With r²SCANh, we obtain for rhombohedral Y₃ScO₆ in No. 148 a volume of 14 Å³/atom.
Calculations on beta-SeO₂ with r²SCAN+rVV10 yield a bulk modulus of 31 GPa.
With DFT (r2SCAN), we obtain for UZr2 in P-6m2 a volume of 23 Å³/atom.
With hybrid DFT (HSE06), we obtain for KY5Ag4O10 in R-3m a theoretical band gap of 3.9 eV.
With DFT (PBE), we obtain for rhombohedral HfSi₃C₄ in No. 160 a volume of 11 Å³/atom.
With HSE06 with spin-orbit coupling, we obtain for tetragonal CsZn₄As₃ in No. 123 an excess of the least direct gap over the band gap by HSE06 with spin-orbit coupling of 0.00 eV and a narrowing of HSE06's band gap by spin-orbit coupling of 0.11 eV.
With hybrid DFT (HSE06), we obtain for zinc-blende BeSe in No. 216 a formation energy of -0.9 eV/atom.
With vdW-DF3-opt2, we obtain for rhombohedral GeAs₂Te₄ in No. 160 a theoretical band gap of 0.0 eV.
With DFT (r2SCAN), we obtain for Lu5Ir3B in P63/mcm a net magnetic moment of 0.0 μB/atom.
Calculations on HfVF6 in Fm-3m with hybrid DFT (HSE06) yield a theoretical band gap of 3.9 eV.
With DFT (r2SCAN), we obtain for tetragonal EuLuSb in No. 139 a largest atomic moment of 7.00 μB, a magnetisation of 1.03 T, a size of the spin polarisation at Fermi level of 68 % and a lead of parallel spins over the best other order of 28 meV per magnetic atom.
With DFT (r2SCAN), we obtain for cubic Sr₃BiI₃ in No. 221 a density of 4.65 g/cm³ and a cohesive energy of 3.34 eV/atom.